Simulation summary

amorphous Ga-Zn oxide (Ga:Zn = 1:1), metal with a share of the trapped electrons at an O vacancy (charge 0) / LAK on r2SCAN geometries (remark: such values missed their lab check; a learned potential made the glass; some sites include a lasting rearrangement of the glass) / size of the quadrupole coupling C_Q of ⁶⁷Zn (mean over 21 sites where that is Zn): 26.8 MHz / size of the quadrupole coupling C_Q of ⁶⁷Zn (lowest of 21 sites where that is Zn): 14.8 MHz / size of the quadrupole coupling C_Q of ⁶⁷Zn (highest of 21 sites where that is Zn): 53.3 MHz / scatter (1σ) of the size of the quadrupole coupling C_Q of ⁶⁷Zn (over 21 sites where that is Zn): 10.0 MHz / size of the quadrupole coupling C_Q of ⁶⁷Zn (mean over the 5 sites where it's bonded to 2 O): 41.0 MHz / size of the quadrupole coupling C_Q of ⁶⁷Zn (mean over the 16 sites where it's bonded to 3 O): 22.4 MHz